First-principles data

At the HSE06 level, vanadium (V, which isn't a vacancy) on Si's site next to interstitial F in 4H-SiC (space group P63mc) (4H polytype, charge +1, spin 1/2, on the quasi-cubic site of Si, about C1 symmetry, nucleus: V with 1 F at 1.85 Å, 4 C at 1.91 to 2.14 Å and 3 Si at 2.52 to 2.57 Å, part of the defect and with the most spin) (remark: transition-metal guests' couplings missed their lab check; the orbital term is left out, and may be large) shows a smallest-magnitude principal value of the ⁵¹V hyperfine tensor of 20.2 MHz, a principal ⁵¹V hyperfine coupling constant of intermediate magnitude of -55.7 MHz, a ⁵¹V HFC tensor eigenvalue with the largest absolute value of -285 MHz and a ⁵¹V isotropic HFCC (core polarisation only) of -237 MHz.